| Formula | Symmetry | System | Method | Result | observed |
|---|---|---|---|---|---|
| Cu2Au5 | C2/c | (31-2) surface | DFT (r2SCAN) | surface energy 1.00 J/m² | - |
| PtGeTe | P213 | - | DFT (r2SCAN) | shear modulus 74 GPa; Young's modulus 185 GPa | - |
| La3FeInS7 | P63 | - | DFT (r2SCAN) | density 4.74 g/cm³; energy above competing phases 13 meV/atom; cohesive energy 5.12 eV/atom | - |
| Rb2LiCl3 | Cmcm | - | r2SCAN+rVV10 | formation energy -2.23 eV per atom | - |
| tetragonal barium molybdate | - | - | derived from r2SCAN and from the RPA on formation and cohesion (on r2SCAN's orbitals) | excess of the RPA's formation energy over the functional's 0.111 eV per atom | - |
| YZnGa | P63/mmc | - | the RPA on formation and cohesion (on r2SCAN's orbitals) | cohesive energy by the RPA 3.33 eV per atom; formation energy by the RPA -0.626 eV per atom | - |
| Cd2GeSiAs4 | I-4 | - | DFT (r2SCAN) | density 5.28 g/cm³; energy above competing phases 0 meV/atom; cohesive energy 2.95 eV/atom | - |
| Li3V5O8 | R-3m | - | hybrid DFT (HSE06) | volume 9.2 Å³ per atom | - |
| Fe3P | I-4 | compare: elements | RPBE | volume in RPBE 11.53 Å³ per atom; formation energy in RPBE -0.321 eV per atom; largest moment on an atom in RPBE 2.35 μB | formation enthalpy = -164 kJ/mol, or -0.425 eV/atom (298 K) |
| arsenopyrite-type RuSbTe | - | - | DFT (r2SCAN) | formation energy -0.36 eV per atom | - |
| Rb2B2Se7 | C2/c | - | DFT (r2SCAN) | magnetic moment 0.00 μB per atom | - |
| V3Zn | Pm-3n | - | DFT (r2SCAN) | density 6.57 g/cm³; energy above competing phases 27 meV/atom; cohesive energy 3.89 eV/atom; states at Fermi level 1.12 per eV per atom | - |
| alpha-Al2O3 | R-3c | - | DFT (r2SCAN) | density 3.99 g/cm³; energy above competing phases -313 meV/atom; cohesive energy 6.45 eV/atom | density = 3.97 g/cm³ (α (corundum), 298 K), cohesive energy = 6.38 eV per atom (rhombohedral, atomization enthalpy at 298 K, thermochemical cycle) |
| SrNb4O6 | P4/mmm | - | DFT (r2SCAN) | volume 12.8 Å³ per atom | - |
| LaFe9Si4 | I4/mcm | - | DFT (r2SCAN) | bulk modulus 115 GPa | - |
| chalcopyrite-type CuPN2 | - | - | hybrid DFT (HSE06) | calculated least direct gap 3.72 eV; density 5.30 g/cm³; energy above competing phases -13 meV/atom | - |